GLLB-SC run on Li2BeSnSe4 [I-4, no. 82] (remark: doubtful) finished: m_e* = 0.37 mₑ
OFR2 run on γ-PbGe4O9 (remark: doubtful) finished: m_e* = 1.30 mₑ
PBEsol run on double perovskite MgLa2GeO6 finished: m_e* = 2.24 mₑ
r2SCAN+D3(BJ) run on C2H6S2 [P2_12_12_1, no. 19] finished: m_e* = 1.46 mₑ
r²SCAN run on Y3GaO6 [Cmc21], +2.4% uniaxial strain along [100] finished: m_e* = 0.48 mₑ
WC run on RbMgAuTe2 [I-4m2, no. 119] finished: m_e* = 0.11 mₑ
BEEF-vdW run on ScF3 [P6_3/mmc, no. 194] (remark: doubtful) finished: m_e* = 4.24 mₑ
PBEsol run on B1 RbF finished: m_e* = 0.46 mₑ
r2SCAN+rVV10 run on SO2Cl2 [Fdd2, no. 43] (remark: doubtful) finished: m_e* = 1.87 mₑ
PBEsol run on Sr2SiCN4 [C2/m, no. 12], under biaxial strain of -1.6% in the (001) plane finished: m_e* = 0.56 mₑ
HSE06 run on Ni2ZrSnO6 [R3, no. 146], in the ferromagnetic phase finished: m_e* = 0.43 mₑ
SOGGA run on scrutinyite-type SnO2 finished: m_e* = 0.17 mₑ; vs experimental value: SnO2 (P42/mnm): electron mass = 0.3 m_e (density-of-states)
optB86b-vdW run on LiNbO3-type ZnGeO3 [R3c] finished: m_e* = 0.23 mₑ
LDA run on Nb2SbO7F [Cmmm, no. 65] finished: m_e* = 0.33 mₑ
TASK run on In2CS [I-42d, no. 122] finished: m_e* = 0.13 mₑ
rev-vdW-DF2 run on GeH3Cl [Cmc2_1, no. 36], at 1 GPa finished: m_e* = 0.50 mₑ
r²SCAN run on Na2PtS2 [Immm], +0.8% uniaxial strain along [010] (remark: doubtful) finished: m_e* = 0.43 mₑ
r²SCAN run on Ba3SrO4 [Cmmm, no. 65] (remark: doubtful) finished: m_e* = 0.52 mₑ
PBEsol run on YScIn2N4 [R3m], +3% biaxial strain in the (0001) plane, other dimensions held finished: m_e* = 0.19 mₑ
r²SCAN run on RbAlP [C2/m, no. 12], +0.8% strain applied along the [010] axis finished: m_e* = 0.48 mₑ
HISS run on UBi2O6 [P-3m1, no. 164], under biaxial strain of +3% in the (0001) plane, other dimensions fixed finished: m_e* = 3.70 mₑ
r2SCAN+D3(BJ) run on K2CdSnCl6 [R3], on the lattice of K2CdSnBr6 (remark: doubtful) finished: m_e* = 0.50 mₑ
PBEsol run on In4Ga2P3As3 [P-4m2, no. 115] (remark: doubtful: the gap is so narrow that the bands may be inverted) finished: m_e* = 0.02 mₑ
optB88-vdW run on C10H9N3 [P-1, no. 2] finished: m_e* = 5.21 mₑ